Calculated properties

According to HSE06-D3(BJ)//r2SCAN+rVV10 with a CCSD(T) cluster correction, the etch step (*CH2)(*O)2SiF + HF(g) + NH3(g) → (*CH2)(*O)SiF2 + *OH + NH3(g) (HF breaking the Si-O back bond, with NH3 as the proton's relay; CH2 in place of one of the site's O neighbours) on α-cristobalite SiO2(101) with 4.9 single silanols per nm² (1.63 nm² cell) (remark: not checked against measurements; a lower adsorbed state, with the proton already passed, may exist) has an energy change on co-adsorbing the two unreacted molecules (negative means bound) of -1.30 eV. According to RPBE//r2SCAN+rVV10, the etch step *Hf + *OH + HCl(g) + H2O(g) → *Hf-Cl + H2O(g) + H2O(g) (HCl turning OH into H2O, with H2O as the proton's relay) on aminated monoclinic HfO2(001), with 3.8 bridging NH2 and 3.8 bridging OH per nm² (surface unit cell of 1.06 nm²) (remark: not checked against measurements; the surface is metastable, as it has a lower form) has a total co-adsorption energy of the two molecules in the initial state, negative for binding of 0.04 eV and an E_rxn at the best site found, isolated reactants to isolated products of 0.76 eV. According to ωB97M-V//r2SCAN+rVV10 with a CCSD(T) cluster correction, the etch step (*Ge)2Ge(OH)2 + H2O(g) + H2O(g) → (*Ge)Ge(OH)3 + *GeH + H2O(g) (H2O breaking the Ge-Ge back bond, with a second H2O as the proton's relay; once the site has reacted with 1 H2O) on Si0.5Ge0.5(100)-(2×1) surface, each dimer atom capped by one H (surface unit cell of 1.22 nm²) (remark: not checked against measurements; one random arrangement of the alloy) has a total co-adsorption energy of the two molecules in the initial state, negative for binding of -1.01 eV, an overall reaction energy, separated reactants to separated products of 0.33 eV, a reaction energy before product desorption, relative to the separated reactants of -0.16 eV and a product desorption energy of 0.49 eV. At the HSE06-D3(BJ)//r2SCAN+rVV10 with a ωB97M-V cluster correction level, the etch step (*Si)(*SiH)SiF2 + HF(g) + H2O(g) → (*Si)SiF3 + *SiH2 + H2O(g) (HF breaking the Si-Si chain bond, with H2O as the proton's relay; once the site has reacted with 1 HF) on H-terminated Si(110) (one H per surface Si atom) (1.25 nm² supercell) (remark: not checked against measurements) shows an energy change on co-adsorbing the two unreacted molecules (negative means bound) of -0.74 eV, an overall reaction energy (isolated reactants to isolated products) of -0.70 eV, an energy of the adsorbed products relative to the separated reactants of -0.91 eV and a desorption energy of the gas-phase product of 0.21 eV.